formula; symmetry; method; result
CrF2; P21/c; HSE06+D3; calculated bandgap 3.9 eV
LaBiNi2O6; C2/m; r2SCAN+rVV10; net magnetization 0.0 Bohr magnetons per atom
AgGaPd2; Cmcm; r²SCAN; net magnetization 0.0 Bohr magnetons per atom
H6NaRh; Amm2; r²SCAN; H Bader charge -0.19 e
Ba2Cu3MnSb4; P-4m2; PBE; "density ρ 6.61 g/cm^3; cohesive energy 3.31 eV atom⁻¹; N(E_F) 0.42 per eV per atom"
CrFeO8V2; Pmma; r2SCAN+U; formation energy from the elements -2.2 eV atom⁻¹
KLiTe2Zn; I-4m2; r²SCAN; mean atomic volume 29 Å³ per atom
Br2CaClCs; P4/mmm; HSE06; calculated bandgap 5.9 eV
Mg2N2Zn; C2/c; HSE06; mean atomic volume 12 Å³ per atom
CrF3Fe2O3; R-3; r2SCAN+U; density ρ 4.32 g/cm^3
BaN8Si6; Imm2; HSE06; calculated E_g (direct) 4.94 eV
ordered SmMg1.5Cd0.5; P4/mmm; r²SCAN; formation energy from the elements -0.2 eV atom⁻¹